gaseous SeH(OSiMe3)⁻, doublet, anion of: hydrido(trimethylsiloxo)selenium; ωB97X-D3(BJ); distance from the selenium centre to a ligand hydrogen atom: 1.463 angstrom; Se–O distance: 2.436 angstrom; H–Se–O angle: 81 deg